Relaxed structures from a DFT study of Tl on Si's site at the 30° Shockley partial in Si (Fd-3m)

They can include metastable forms and reference structures, such as a clean host or a free molecule. Learned potentials proposed many of the starting structures, and made any amorphous part.

The defect in the dipole's cell (Si575Tl, charge -1), relaxed in r2SCAN:
576
Lattice="20.5541 -18.8822 0.9265 19.5229 18.8822 -0.7957 0 0 15.3992" pbc="T T T"
Si 11.993 9.035 -0.324
Si 27.566 9.827 -0.261
Si 16.502 5.885 -0.154
Si 25.385 6.669 -0.174
Si 25.363 9.019 -0.182
Si 14.234 9.817 -0.205
Si 14.257 12.185 -0.184
Si 16.552 3.53 -0.088
Si 23.23 3.528 -0.073
Si 23.175 5.88 -0.125
Si 18.727 6.666 -0.124
Si 18.707 9.023 -0.139
Si 20.931 9.806 -0.133
Si 20.939 12.163 -0.104
Si 23.159 12.948 -0.129
Si 16.501 12.955 -0.115
Si 23.196 15.305 -0.063
Si 21.021 2.738 -0.049
Si 16.551 15.315 -0.041
Si 18.796 16.103 -0.016
Si 12.379 -0.41 0.139
Si 14.551 0.39 0.066
Si 21.12 0.384 0.057
Si 25.75 -2.749 0.242
Si 12.422 -2.777 0.266
Si 10.288 -6.033 0.438
Si 10.284 -3.725 0.438
Si 30.144 -3.498 0.374
Si 30.28 -5.856 0.481
Si 8.048 -6.724 0.558
Si 5.879 -2.772 0.673
Tl 32.558 -2.737 0.821
Si 5.951 -0.391 0.851
Si 3.786 0.408 0.944
Si 39.546 -0.41 1.072
Si 37.353 0.393 1.126
Si 4.063 2.763 1.164
Si 6.331 3.531 1.243
Si 32.842 -0.235 1.349
Si 6.376 5.895 1.317
Si 33.12 3.611 1.444
Si 33.134 5.948 1.488
Si 8.627 6.65 1.515
Si 28.701 6.722 1.615
Si 28.687 9.059 1.635
Si 10.877 9.855 1.571
Si 9.185 -0.622 1.718
Si 10.95 2.696 1.678
Si 30.892 2.918 1.67
Si 13.137 5.881 1.676
Si 26.507 5.895 1.739
Si 15.358 9.027 1.734
Si 13.174 3.518 1.759
Si 26.553 3.542 1.788
Si 19.845 5.879 1.809
Si 15.37 6.666 1.755
Si 22.062 6.662 1.8
Si 22.039 9.015 1.788
Si 17.59 9.809 1.783
Si 24.255 9.798 1.752
Si 24.255 12.148 1.777
Si 17.607 12.169 1.813
Si 19.837 12.953 1.831
Si 28.849 -0.378 1.939
Si 24.481 0.388 1.935
Si 17.682 2.741 1.859
Si 24.354 2.742 1.851
Si 19.899 3.524 1.865
Si 19.889 15.311 1.902
Si 22.114 16.106 1.885
Si 15.597 -0.4 2.039
Si 22.275 -0.402 1.973
Si 11.246 0.37 2.036
Si 17.803 0.389 2
Si 17.958 -16.117 2.101
Si 20.185 -15.322 2.082
Si 20.174 -3.536 2.109
Si 15.724 -2.753 2.126
Si 22.39 -2.755 2.113
Si 20.238 -12.963 2.153
Si 15.822 -12.153 2.21
Si 22.467 -12.18 2.168
Si 15.822 -9.805 2.233
Si 22.485 -9.82 2.196
Si 18.038 -9.024 2.194
Si 24.716 -9.042 2.24
Si 18.015 -6.672 2.179
Si 24.707 -6.679 2.218
Si 13.57 -5.904 2.244
Si 20.232 -5.89 2.167
Si 13.526 -3.551 2.192
Si 26.873 -3.52 2.228
Si 26.936 -5.888 2.29
Si 9.17 -2.882 2.329
Si 29.091 -2.717 2.28
Si 30.883 0.671 2.28
Si 29.202 -9.85 2.396
Si 11.387 -9.062 2.353
Si 11.374 -6.724 2.374
Si 31.453 -6.64 2.446
Si 6.942 -5.955 2.502
Si 6.962 -3.616 2.548
Si 33.72 -5.921 2.687
Si 7.256 0.367 2.698
Si 33.836 -3.588 2.865
Si 36.051 -2.783 2.856
Si 2.715 -0.407 2.862
Si 0.524 0.396 2.916
Si 36.287 -0.417 3.052
Si 34.142 0.44 3.167
Si 7.477 2.707 3.151
Si 34.212 2.804 3.338
Si 32.028 6.723 3.432
Si 9.747 3.434 3.534
Si 9.753 5.825 3.474
Si 11.994 9.032 3.525
Si 29.787 3.745 3.562
Si 29.783 6.047 3.56
Si 11.988 6.651 3.573
Si 27.582 9.812 3.589
Si 14.318 2.736 3.725
Si 27.657 2.77 3.716
Si 16.497 5.88 3.696
Si 23.185 5.88 3.722
Si 18.723 6.663 3.726
Si 25.395 6.673 3.673
Si 18.708 9.02 3.709
Si 25.369 9.023 3.666
Si 14.242 9.788 3.662
Si 20.932 9.806 3.716
Si 14.262 12.147 3.683
Si 20.947 12.164 3.743
Si 16.499 12.949 3.745
Si 23.169 12.95 3.718
Si 27.702 0.399 3.83
Si 21.03 2.74 3.798
Si 16.545 3.523 3.763
Si 23.238 3.526 3.774
Si 16.587 15.311 3.838
Si 23.218 15.309 3.781
Si 18.957 -0.398 3.915
Si 25.527 -0.398 3.909
Si 14.438 0.387 3.946
Si 21.162 0.387 3.895
Si 18.815 16.103 3.858
Si 21.273 -16.117 3.999
Si 23.516 -15.322 4.023
Si 19.054 -2.751 4.024
Si 12.226 -0.427 4.046
Si 16.894 -15.296 4.054
Si 23.575 -12.962 4.096
Si 16.924 -12.945 4.117
Si 19.141 -12.164 4.088
Si 19.147 -9.81 4.115
Si 21.37 -9.031 4.118
Si 21.349 -6.676 4.101
Si 16.902 -5.891 4.105
Si 23.573 -5.897 4.127
Si 16.846 -3.539 4.051
Si 23.507 -3.541 4.068
Si 12.415 -2.773 4.122
Si 25.719 -2.747 4.108
Si 25.817 -12.186 4.159
Si 12.508 -9.829 4.25
Si 25.845 -9.818 4.179
Si 14.713 -9.025 4.168
Si 14.692 -6.677 4.157
Si 28.094 -6.655 4.241
Si 28.085 -9.036 4.293
Si 10.244 -5.912 4.295
Si 30.335 -5.835 4.338
Si 10.226 -3.552 4.3
Si 30.358 -3.448 4.257
Si 8.046 -6.724 4.409
Si 5.92 -2.791 4.515
Si 6.132 -0.429 4.638
Si 32.649 -2.738 4.684
Si 3.924 0.392 4.747
Si 30.936 0.63 4.726
Si 32.987 -0.396 5.033
Si 39.496 -0.408 4.966
Si 37.304 0.397 5.028
Si 4.083 2.756 5.003
Si 6.346 3.522 5.076
Si 6.386 5.89 5.158
Si 33.133 3.636 5.274
Si 33.137 5.967 5.339
Si 30.934 2.88 5.384
Si 8.632 6.649 5.359
Si 10.878 9.845 5.423
Si 10.922 2.681 5.543
Si 13.128 5.867 5.529
Si 28.693 6.735 5.521
Si 28.685 9.068 5.514
Si 13.159 3.501 5.613
Si 26.544 3.546 5.64
Si 26.501 5.9 5.598
Si 15.367 6.645 5.612
Si 22.064 6.661 5.645
Si 15.364 9.003 5.59
Si 22.04 9.014 5.635
Si 17.594 9.799 5.634
Si 24.255 9.796 5.601
Si 24.252 12.145 5.63
Si 28.988 -0.353 5.687
Si 17.687 2.74 5.704
Si 24.346 2.745 5.71
Si 19.902 3.524 5.711
Si 19.848 5.878 5.655
Si 17.615 12.159 5.661
Si 19.846 12.948 5.679
Si 22.138 16.106 5.732
Si 15.631 -0.401 5.843
Si 17.828 0.389 5.819
Si 24.445 0.391 5.829
Si 19.916 15.306 5.755
Si 20.184 -15.318 5.941
Si 22.248 -0.402 5.852
Si 17.957 -16.114 5.962
Si 20.237 -12.959 6.006
Si 22.466 -12.172 6.021
Si 22.488 -9.813 6.046
Si 18.038 -9.023 6.046
Si 18.012 -6.671 6.034
Si 20.228 -5.891 6.02
Si 13.531 -3.555 6.04
Si 20.166 -3.537 5.965
Si 15.727 -2.754 5.967
Si 22.378 -2.755 5.971
Si 11.089 0.35 5.987
Si 15.827 -12.149 6.056
Si 15.823 -9.802 6.084
Si 24.722 -9.032 6.092
Si 24.716 -6.668 6.065
Si 13.574 -5.906 6.086
Si 26.951 -5.876 6.137
Si 26.919 -3.507 6.052
Si 29.162 -2.69 6.108
Si 29.204 -9.849 6.245
Si 11.386 -9.063 6.179
Si 11.377 -6.728 6.175
Si 31.45 -6.653 6.306
Si 9.146 -2.871 6.306
Si 6.938 -5.958 6.357
Si 6.948 -3.621 6.425
Si 33.698 -5.899 6.514
Si 33.731 -3.526 6.618
Si 36 -2.766 6.68
Si 2.782 -0.405 6.661
Si 0.589 0.398 6.728
Si 7.092 0.396 6.652
Si 36.152 -0.4 6.938
Si 9.142 -0.619 6.962
Si 7.449 2.726 7.02
Si 33.941 0.421 7.052
Si 34.158 2.784 7.176
Si 9.746 5.832 7.327
Si 32.027 6.726 7.284
Si 9.733 3.444 7.39
Si 29.853 3.551 7.39
Si 29.829 5.911 7.397
Si 11.986 6.649 7.424
Si 11.995 9.029 7.375
Si 27.565 9.831 7.443
Si 16.508 5.871 7.546
Si 25.383 6.671 7.526
Si 25.362 9.02 7.518
Si 14.238 9.804 7.493
Si 14.26 12.173 7.513
Si 27.852 0.417 7.63
Si 14.332 2.734 7.571
Si 27.663 2.764 7.558
Si 16.555 3.519 7.612
Si 23.227 3.529 7.626
Si 23.173 5.882 7.575
Si 18.73 6.661 7.575
Si 18.712 9.017 7.561
Si 20.935 9.802 7.566
Si 20.946 12.158 7.595
Si 23.165 12.947 7.57
Si 16.504 12.951 7.584
Si 23.211 15.304 7.636
Si 25.638 -0.395 7.727
Si 21.019 2.739 7.651
Si 16.564 15.313 7.661
Si 18.809 16.104 7.685
Si 21.291 -16.115 7.844
Si 12.379 -0.411 7.839
Si 18.912 -0.399 7.778
Si 14.551 0.388 7.765
Si 21.117 0.386 7.756
Si 16.861 -15.317 7.906
Si 23.531 -15.323 7.864
Si 23.582 -12.963 7.939
Si 19.13 -12.174 7.939
Si 21.353 -6.675 7.949
Si 16.832 -3.537 7.903
Si 23.53 -3.535 7.905
Si 19.037 -2.752 7.875
Si 25.758 -2.747 7.941
Si 16.908 -12.959 7.968
Si 25.825 -12.191 8.003
Si 19.145 -9.817 7.965
Si 25.847 -9.822 8.026
Si 14.705 -9.031 8.019
Si 21.369 -9.033 7.968
Si 14.68 -6.681 8.01
Si 16.89 -5.891 7.957
Si 23.58 -5.894 7.974
Si 12.422 -2.777 7.966
Si 12.49 -9.812 8.103
Si 28.085 -9.037 8.142
Si 28.09 -6.656 8.093
Si 10.287 -6.032 8.138
Si 10.284 -3.724 8.137
Si 30.33 -3.439 8.126
Si 30.327 -5.833 8.192
Si 8.047 -6.721 8.26
Si 5.889 -2.772 8.372
Si 32.603 -2.718 8.525
Si 5.955 -0.391 8.55
Si 3.791 0.41 8.644
Si 39.551 -0.408 8.771
Si 37.358 0.395 8.826
Si 4.066 2.765 8.864
Si 6.333 3.532 8.942
Si 32.826 -0.378 8.995
Si 6.378 5.896 9.017
Si 33.116 3.608 9.143
Si 33.131 5.947 9.187
Si 8.627 6.65 9.214
Si 28.7 6.72 9.317
Si 28.686 9.058 9.337
Si 10.878 9.842 9.271
Si 9.187 -0.623 9.418
Si 10.95 2.694 9.378
Si 30.907 2.872 9.36
Si 13.138 5.877 9.375
Si 26.505 5.896 9.439
Si 15.374 6.653 9.449
Si 15.366 9.009 9.423
Si 24.351 2.744 9.55
Si 13.174 3.515 9.458
Si 26.55 3.543 9.487
Si 19.845 5.877 9.51
Si 22.062 6.662 9.501
Si 22.04 9.014 9.489
Si 17.594 9.804 9.48
Si 24.255 9.798 9.453
Si 24.256 12.147 9.478
Si 17.612 12.165 9.51
Si 19.843 12.95 9.527
Si 28.831 -0.38 9.641
Si 24.476 0.389 9.632
Si 17.682 2.739 9.562
Si 19.899 3.523 9.566
Si 19.909 15.308 9.594
Si 22.128 16.106 9.579
Si 15.596 -0.4 9.74
Si 22.27 -0.401 9.671
Si 11.247 0.369 9.736
Si 17.802 0.388 9.702
Si 17.963 -16.118 9.801
Si 20.189 -15.321 9.782
Si 20.167 -3.538 9.804
Si 15.721 -2.753 9.828
Si 22.381 -2.755 9.803
Si 20.239 -12.963 9.852
Si 15.82 -12.158 9.909
Si 22.468 -12.179 9.867
Si 15.82 -9.809 9.932
Si 22.486 -9.82 9.895
Si 18.035 -9.027 9.893
Si 24.718 -9.04 9.94
Si 18.012 -6.674 9.878
Si 24.707 -6.678 9.915
Si 13.569 -5.904 9.944
Si 20.228 -5.892 9.865
Si 13.524 -3.551 9.893
Si 26.899 -3.526 9.908
Si 26.939 -5.89 9.991
Si 9.172 -2.882 10.03
Si 29.128 -2.709 9.988
Si 30.893 0.61 9.971
Si 29.202 -9.85 10.096
Si 11.384 -9.058 10.054
Si 11.373 -6.722 10.075
Si 31.452 -6.657 10.153
Si 6.943 -5.953 10.204
Si 6.965 -3.615 10.25
Si 33.704 -5.908 10.355
Si 33.742 -3.538 10.414
Si 7.258 0.367 10.399
Si 36.017 -2.777 10.519
Si 2.718 -0.407 10.56
Si 0.526 0.397 10.616
Si 36.288 -0.42 10.746
Si 34.12 0.377 10.854
Si 7.477 2.707 10.85
Si 34.197 2.761 11.019
Si 32.025 6.722 11.129
Si 9.748 3.434 11.234
Si 9.753 5.824 11.173
Si 11.994 9.027 11.225
Si 29.794 3.712 11.254
Si 29.787 6.023 11.251
Si 11.988 6.648 11.272
Si 14.242 9.786 11.33
Si 27.581 9.814 11.289
Si 14.318 2.737 11.426
Si 27.653 2.767 11.413
Si 16.496 5.88 11.398
Si 23.184 5.88 11.423
Si 18.723 6.663 11.426
Si 25.394 6.673 11.374
Si 18.707 9.021 11.41
Si 25.369 9.023 11.367
Si 20.931 9.806 11.416
Si 14.266 12.143 11.35
Si 20.947 12.164 11.443
Si 16.5 12.951 11.435
Si 23.169 12.95 11.418
Si 27.692 0.399 11.534
Si 21.029 2.739 11.499
Si 16.545 3.523 11.465
Si 23.237 3.526 11.474
Si 16.583 15.314 11.506
Si 23.219 15.309 11.482
Si 18.814 16.102 11.526
Si 18.956 -0.399 11.617
Si 25.518 -0.401 11.605
Si 14.438 0.387 11.647
Si 21.161 0.386 11.595
Si 21.275 -16.117 11.699
Si 23.517 -15.323 11.722
Si 23.5 -3.546 11.747
Si 19.053 -2.752 11.723
Si 12.226 -0.427 11.747
Si 16.881 -15.318 11.751
Si 16.915 -12.961 11.816
Si 23.575 -12.964 11.795
Si 19.134 -12.175 11.787
Si 19.142 -9.818 11.814
Si 21.365 -9.037 11.816
Si 21.344 -6.68 11.799
Si 16.901 -5.892 11.804
Si 23.568 -5.902 11.823
Si 16.846 -3.54 11.751
Si 12.415 -2.773 11.824
Si 25.71 -2.751 11.779
Si 25.817 -12.188 11.858
Si 12.506 -9.83 11.947
Si 25.842 -9.821 11.878
Si 14.711 -9.028 11.867
Si 14.691 -6.679 11.857
Si 28.09 -6.661 11.943
Si 28.083 -9.041 11.993
Si 10.243 -5.911 11.996
Si 30.33 -5.843 12.039
Si 10.225 -3.551 12.003
Si 30.343 -3.455 11.977
Si 8.045 -6.723 12.111
Si 5.92 -2.79 12.216
Si 32.643 -2.744 12.324
Si 6.132 -0.428 12.338
Si 3.923 0.39 12.447
Si 30.937 0.597 12.428
Si 39.491 -0.411 12.659
Si 37.295 0.39 12.734
Si 4.082 2.754 12.703
Si 32.988 -0.416 12.757
Si 6.344 3.519 12.776
Si 6.384 5.886 12.858
Si 33.131 3.621 12.959
Si 33.135 5.956 13.028
Si 30.935 2.855 13.084
Si 8.63 6.646 13.058
Si 10.875 9.847 13.121
Si 10.922 2.682 13.243
Si 13.127 5.871 13.23
Si 28.696 6.726 13.211
Si 28.687 9.062 13.208
Si 13.158 3.503 13.313
Si 26.544 3.544 13.34
Si 26.501 5.897 13.296
Si 15.363 6.659 13.307
Si 22.063 6.662 13.347
Si 15.356 9.022 13.282
Si 22.038 9.015 13.337
Si 17.59 9.805 13.331
Si 24.253 9.796 13.302
Si 24.25 12.145 13.331
Si 28.973 -0.369 13.385
Si 17.686 2.742 13.406
Si 24.347 2.743 13.409
Si 19.902 3.525 13.413
Si 19.846 5.88 13.356
Si 17.611 12.165 13.358
Si 19.841 12.951 13.376
Si 19.898 15.309 13.445
Si 22.125 16.106 13.426
Si 15.632 -0.4 13.544
Si 17.828 0.391 13.521
Si 24.445 0.388 13.53
Si 20.18 -15.322 13.638
Si 22.248 -0.404 13.551
Si 17.954 -16.12 13.661
Si 20.233 -12.964 13.705
Si 22.462 -12.178 13.72
Si 22.482 -9.819 13.745
Si 18.037 -9.026 13.744
Si 18.012 -6.673 13.732
Si 20.228 -5.893 13.719
Si 13.533 -3.555 13.741
Si 20.17 -3.538 13.661
Si 26.863 -3.522 13.725
Si 15.729 -2.754 13.668
Si 22.385 -2.757 13.664
Si 11.088 0.351 13.686
Si 15.824 -12.154 13.754
Si 15.821 -9.806 13.782
Si 24.714 -9.041 13.79
Si 24.706 -6.678 13.763
Si 13.575 -5.907 13.786
Si 26.936 -5.89 13.836
Si 29.076 -2.712 13.785
Si 29.201 -9.854 13.946
Si 11.387 -9.065 13.878
Si 11.378 -6.729 13.875
Si 31.447 -6.653 14.007
Si 9.144 -2.871 14.008
Si 6.936 -5.957 14.057
Si 6.944 -3.621 14.127
Si 33.715 -5.932 14.177
Si 33.806 -3.599 14.164
Si 36.017 -2.777 14.346
Si 2.777 -0.406 14.359
Si 0.582 0.394 14.426
Si 7.09 0.396 14.352
Si 36.139 -0.407 14.641
Si 9.141 -0.619 14.662
Si 7.448 2.726 14.721
Si 33.941 0.448 14.771
Si 34.169 2.801 14.863
Si 9.746 5.833 15.027
Si 32.031 6.72 14.98
Si 9.732 3.445 15.09
Si 29.85 3.555 15.084
Si 29.83 5.912 15.089
Si 11.985 6.655 15.125
Si 27.855 0.416 15.333
Si 14.331 2.737 15.271
Si 27.664 2.762 15.257
Si 25.64 -0.398 15.427
Si 21.285 -16.12 15.543
Si 18.915 -0.4 15.478
Si 16.867 -15.306 15.603
Si 23.524 -15.33 15.563
Si 23.575 -12.972 15.638
Si 19.133 -12.169 15.639
Si 21.354 -6.675 15.649
Si 16.838 -3.537 15.602
Si 23.526 -3.536 15.606
Si 19.046 -2.752 15.575
Si 16.913 -12.952 15.668
Si 25.815 -12.205 15.703
Si 19.146 -9.813 15.665
Si 25.832 -9.841 15.725
Si 14.707 -9.031 15.718
Si 21.369 -9.032 15.667
Si 14.681 -6.682 15.709
Si 16.892 -5.891 15.656
Si 23.58 -5.894 15.675
Si 12.493 -9.817 15.799
Si 28.065 -9.063 15.842
Si 28.066 -6.694 15.791
